First-principles data

LaCoNiP2 in I-4m2
functional: DFT (r2SCAN)
occupied Ni 3d band center relative to the Fermi level: -2.72 eV
number of electrons in occupied 3p states per P atom: 3.7
occupied P 3p band center relative to the Fermi level: -4.30 eV

Cs3TlMn2Br9 in P-3m1
functional: r2SCAN+U+rVV10
occupied Mn 3d band center relative to the Fermi level: -3.69 eV
number of electrons in occupied 4p states per Br atom: 5.6
occupied Br 4p band center relative to the Fermi level: -2.06 eV

CaLaBi6 in P4/mmm
functional: r2SCAN+rVV10
occupied Bi 6p band center relative to the Fermi level: -2.73 eV

ScZrMo2C3 in Cm
functional: DFT (r2SCAN)
occupied C 2p band center relative to the Fermi level: -4.08 eV

Au2InGaTe4 in I-4
functional: r2SCAN+rVV10
occupied Ga 4s band center relative to the Fermi level: -7.50 eV
number of electrons in occupied 4p states per Ga atom: 1.9
number of electrons in occupied 5s states per Te atom: 1.7
occupied Te 5s band center relative to the Fermi level: -11.94 eV
number of electrons in occupied 5p states per Te atom: 4.3
occupied Te 5p band center relative to the Fermi level: -3.45 eV

LaTiSb3 in Pbcm
functional: r2SCAN+rVV10
occupied Sb 5s band center relative to the Fermi level: -9.27 eV
number of electrons in occupied 5p states per Sb atom: 3.5
occupied Sb 5p band center relative to the Fermi level: -2.63 eV

CoU2S5 in C2/c
functional: DFT (r2SCAN)
occupied S 3p band center relative to the Fermi level: -3.49 eV

GaTi4Te8 in F-43m
functional: r2SCAN+rVV10
occupied Te 5s band center relative to the Fermi level: -11.16 eV
number of electrons in occupied 5p states per Te atom: 4.4
occupied Te 5p band center relative to the Fermi level: -2.73 eV